Simulation summary

Within r2SCAN, RbBaCoH₆ (F4̄3m) is found to have a mean Bader basin volume (Rb) of 24.8 Å³, a mean Bader basin volume (Ba) of 28.1 Å³, a mean Bader basin volume (Co) of 11.1 Å³ and a mean Bader basin volume (H) of 10.2 Å³.
Within r2SCAN, Zr₃CoAs₂ (Pnma) is found to have a mean Bader basin volume (Zr) of 15.8 Å³, a mean Bader basin volume (Co) of 14.8 Å³ and a mean Bader basin volume (As) of 22.8 Å³.
Within r2SCAN, Ce2H2TeSe (P-3m1) is found to have a mean Bader basin volume (Ce) of 20.2 Å³, a mean Bader basin volume (H) of 8.6 Å³, a mean Bader basin volume (Te) of 36.1 Å³ and a mean Bader basin volume (Se) of 30.0 Å³.
La3MnGaS7 (P63) was studied in r2SCAN, where its mean Bader basin volume (La) equals 20.9 Å³, its mean Bader basin volume (Mn) equals 10.9 Å³, its mean Bader basin volume (Ga) equals 11.8 Å³ and its mean Bader basin volume (S) equals 27.4 Å³.